First-principles data

1. BeP2O6 (P21/c): r2SCAN electron mass (along b) 0.54 m_e, electron mass (at 4° from c) 0.56 m_e, electron mass (at 4° from the normal to the bc plane) 0.61 m_e
2. K2Sn(BO3)2 (No. 166): r2SCAN electron mass (in the ab plane) 0.42 m_e, electron mass (along c) 0.65 m_e
3. EuLu2O4 (No. 62): r2SCAN electron mass (along b) 0.42 m_e, electron mass (along c) 0.86 m_e, electron mass (along a) 2.3 m_e
4. Sr4BiI5 (C2/m): r2SCAN+rVV10 electron mass (along b) 0.27 m_e, electron mass (along c) 0.36 m_e, electron mass (normal to the bc plane) 3.6 m_e